First-principles data

## Pd₂AuAl₃ (P4/mmm), cell parameters taken from Pd₂NiAl₃
hybrid DFT (HSE06) results
DOS near E_F (about ±0.2 eV): 0.204 states/eV per atom

## TiSn₂ (I4/mmm)
r2SCAN+rVV10+SOC results
DOS near E_F (about ±0.2 eV): 0.991 states/eV per atom
mean carrier speed at the Fermi energy: 4.231 10⁵ m/s

## TiTaGe2 (Pmmm)
hybrid DFT (HSE06) results
DOS near E_F (about ±0.2 eV): 0.414 states/eV per atom
mean carrier speed at the Fermi energy: 6.260 10⁵ m/s

## full-Heusler Co₂MnGa, [111] axis strained uniaxially by +4.5%
DFT (PBEsol) results
DOS near E_F (about ±0.2 eV): 0.591 states/eV per atom
mean carrier speed at the Fermi energy: 1.896 10⁵ m/s
spin polarization ratio near the Fermi energy: 70.99 %
highest spin moment of any atom: 2.683 μ_B
energy relative to the unstrained structure: 23.66 meV atom⁻¹
longitudinal stress in uniaxial tension (+) or compression (−): 14.17 GPa
experiment: unstrained Co2MnGa (L21, Fm-3m): ordered moment 3 μB (for Mn)